Calculated properties

| compound | symmetry | system | theory | remark | result |
|---|---|---|---|---|---|
| TiSe (titanium monoselenide) | P6_3/mmc | (10-10) facet, 8.7 Å film | DFT-PBEsol | - | density of electronic states g(E) within roughly 0.2 eV on either side of the Fermi level 1.158 states/eV per atom |
| Mn3Sn | P6_3/mmc | - | DFT-PBEsol | doubtful | density of electronic states g(E) within roughly 0.2 eV on either side of the Fermi level 0.959 states/eV per atom; spin polarization near the Fermi level 17.28 % |